Calculated properties

Br$_{3}$CsMg (30$\bar{3}$1) (space group P6$_{3}$/mmc, hexagonal) by r2SCAN+rVV10 -> surface energy 0.25 J/m^2
Ca$_{4}$Ti$_{4}$O$_{11}$(-112) surface (space group P1) by DFT-r2SCAN -> surface energy 1.15 J/m^2
chalcopyrite CdSnP$_{2}$(101) surface by r2SCAN+rVV10 -> surface energy 0.82 J/m^2
AgAsSe (space group Pnma), (011) surface by DFT-r2SCAN -> surface energy 0.31 J/m^2
NiPt$_{4}$(231) surface (space group I4/m) by DFT-r2SCAN -> surface energy 1.85 J/m^2
Fe$_{6}$Ga(001) surface (space group C2/m) by DFT-r2SCAN -> surface energy 2.24 J/m^2
defect chalcopyrite CdIn$_{2}$Te$_{4}$(102) surface by r2SCAN+rVV10 -> surface energy 0.49 J/m^2
Ta$_{6}$Co$_{16}$Si$_{7}$ G phase(111) surface by DFT-r2SCAN -> surface energy 2.85 J/m^2
Rb$_{2}$In$_{2}$As$_{2}$O(11-22) surface (space group P6$_{3}$/mmc) by r2SCAN+rVV10 -> surface energy 0.61 J/m^2
infinite-layer SrCuO2 (space group P4/mmm), (100) surface by DFT-r2SCAN -> surface energy 1.18 J/m^2
MgCdSe$_{2}$(113) surface (space group P-4m2) by r2SCAN+rVV10 -> surface energy 0.69 J/m^2
UMg$_{3}$Ni$_{8}$(10-11) surface (space group R3m) by DFT-r2SCAN -> surface energy 1.84 J/m^2